Formula, Space group, System, Functional, Remark, Calculated band gap [eV]
Al8Ga7Sb16Si, #1, -, HSEsol, -, 0.00
Ga3O3N, R-3m, start: r²SCAN, GW (G0W0@r²SCAN), -, 3.93
BaDy2O4, #62, start: HSE06, GW (G0W0@HSE06), 4f levels left out, 5.82
ordered CdTe0.25Se0.5S0.25, #121, -, DD-r²SCANH with spin-orbit coupling, -, 1.78